Si–Si bond scission by aqueous HF2⁻ in Si(OH)3-Si(SiH3)2GeH3 (SiGe cluster model), explicit solvation by 3 further H2O, 1 mol dm⁻³ etchant, by an associative mechanism by ωB97M-V/C-PCM//B3LYP-D4 (remark: this method missed its lab check) => ΔG of the product complex vs. separated reactants (25 °C) -97.3 kJ mol⁻¹